1. RuPt2Ni2Ga5 (space group P4mm), 2 GPa: DFT-r2SCAN length of lattice vector a 3.033 Å, c-axis lattice parameter 14.44 Å, ρ_calc 11.97 g cm⁻³, mean nearest-neighbour distance 2.551 Å, shortest center-to-vertex distance in the Ru coordination polyhedron 2.561 Å, maximum first-shell bond length around ruthenium 3.033 Å
2. MgLa2CoC (space group P4/mmm), 2 GPa: DFT-r2SCAN length of lattice vector a 5.424 Å, c-axis lattice parameter 3.633 Å, ρ_calc 5.795 g cm⁻³, mean nearest-neighbour distance 2.464 Å, shortest center-to-vertex distance in the Mg coordination polyhedron 3.264 Å, maximum first-shell bond length around magnesium 4.244 Å
3. VFeCoPt (space group Pmmm): DFT-PBEsol (remark: doubtful) length of lattice vector a 3.605 Å, unit-cell edge length b 3.664 Å, c-axis lattice parameter 3.668 Å, ρ_calc 12.37 g cm⁻³, mean nearest-neighbour distance 2.570 Å
4. D022 VPd3: DFT-r2SCAN length of lattice vector a 3.856 Å, c-axis lattice parameter 7.784 Å, ρ_calc 10.62 g cm⁻³, mean nearest-neighbour distance 2.726 Å [experiment: a = 3.847, c = 7.753 Å (D022)]